DFT results

Crystal, Symmetry, System, Theory, Result
SrAl2As2, R-3m, "neutral vacancy on the strontium sublattice (VSr), 35-atom cell", WC, calculated electronic gap between occupied and empty levels 0.000 eV
PtAg5, P4/mmm, "(110) surface plane, 4.0 Å film", r2SCAN meta-GGA, avg. NN distance rNN 2.774 angstrom; film thickness measured between the outermost atomic centers 2.124 angstrom; shortest interatomic distance d_min 2.665 angstrom
Zr3TaC2N2, R-3m, "(11-20) surface plane, 4.8 Å film", r2SCAN+SOC, N(E) within ~0.2 eV of EF 0.428 states/eV per atom
InGa2P3, C2/m, "(100) surface, 11.9 Å film", HSE06 hybrid DFT, calculated band gap Eg 1.12 eV
CuNi2GeO6, R3, -, r2SCAN meta-GGA, calculated band gap Eg 0.00 eV
KNaTaNbS6, P1, -, GGA-PBEsol, formation enthalpy -1.02 eV atom⁻¹
Zn3S2Se, P3m1, "(11-20) surface plane, 3.9 Å film", r2SCAN meta-GGA, surface energy σ 0.39 J/m2
hexagonal ZrO, P-62m, -, SOGGA, N(E) within ~0.4 eV of EF 0.111 states/eV per atom